Simulation summary

the second transition state in the aqueous cleavage of the Si-O bond of Si(OSiH3)(OH)2-OSiH3 (a cluster model of SiO2) by water (helped by H2PO4⁻), 3 further explicit waters, etchant at 1 mol/L, associative path; at this point: H transfer / B3LYP-D4/C-PCM / internuclear distance of the scissile Si–O bond to the leaving group 1.764 Å / unsigned wavenumber of the imaginary mode 571 cm⁻¹
amorphous InGaZnO4 (cooled at 270 K/ps), Zn atom (bonded to 4 O; 3.81 Å from the defect) at interstitial H (charge +1; as a hydroxyl; nearest metals Ga at 2.5 Å, In at 2.7 Å, Zn at 3.0 Å, In at 3.2 Å and Ga at 3.6 Å) / LAK on r2SCAN geometries (remark: such values missed their lab check; a learned potential made the glass) / ⁶⁷Zn quadrupole coupling C_Q (eQV_zz/h) -23.5 MHz
α-cristobalite SiO2(101) with 4.9 single silanols per nm², Ru atom (in H3N2Ru; bonded to 2 N, and to 2 O of the surface) of the adsorbed product of the step O-Ru(C5H5)* + N2H4 → O-Ru(NHNH2)* + CpH (earlier: RuCp2 binds at O-H and loses Cp as CpH), coverage 0.61 per nm² / r2SCAN+rVV10 (remark: the product may have lower forms) / bonded Ru–N distance 2.03 Å / shortest adsorbate–surface Ru–O distance 2.07 Å / longest Ru–O(surf) bond length 2.21 Å / vertical distance above the highest heavy atom of the adsorbate-free surface 0.5 Å
hydroxylated α-Al2O3(0001) surface with 15.3 bridging OH groups per nm², C atom (in C3H7AlO; bonded to H, O and 2 C) of the adsorbed product of the step O-H* + O-AlMe(OiPr)* → (O)2Al(OiPr)* + CH4 (earlier: AlMe2(OiPr) monomer binds at O-H and loses Me as CH4), adsorbed at an areal density of 0.73/nm² / HSE06 ΔSCF on r2SCAN+rVV10 geometries (remark: not checked against measurements; the product may have lower forms) / EB(C 1s) − EB(C 1s of C bonded to H, O and 2 C in gaseous AlMe2(OiPr)) -1.16 eV